Simulation summary

At the DFT-r2SCAN level, Ga3B4P7 (space group I-4m2) shows a formation energy per atom of -0.28 eV/atom.
At the PET-OMat-S (machine-learned potential) level, CoRh7 (space group No. 225) (remark: not the ground state) shows a Hill shear modulus of 135.5 GPa, a VRH Young's modulus of 338.2 GPa, a single-crystal elastic constant C11 of 351.2 GPa, a single-crystal elastic constant C12 of 159.5 GPa, a single-crystal elastic constant C44 of 170.9 GPa and a VRH Poisson's ratio of 0.248.
At the BEEF-vdW level, BaBiAsO6 (space group P312) shows a formation energy per atom of -1.59 eV/atom.
At the r²SCAN+D3(BJ) level, 3R-Lu2CCl2 (at 4.5 GPa) shows a volume per atom of 18.5 Å³/atom.
According to DFT-HSE06, Sc3Hf2AlRh6 (space group No. 71) (-3.6% (010) biaxial strain) has a calculated Eg of 0.00 eV.
At the r²SCAN+rVV10 level, BaSrCdF6 (space group Imm2) (remark: doubtful: it includes the strain energy of another functional's geometry) shows a formation energy per atom of -3.65 eV/atom.
According to DFT-r2SCAN, K3RbAg2Sb2 (space group Pm) has a volume per atom of 35.2 Å³/atom.
At the DFT-PBEsol level, Cu2ZnGeTe2Se2 (space group No. 1) shows a frequency of the highest optical mode at Γ in the computed cell of 236.5 cm-1 and an energy of mixing ΔE_mix (reference states: Cu2ZnGeTe4 and Cu2ZnGeSe4, both in space group I-4) of 10.09 meV per atom.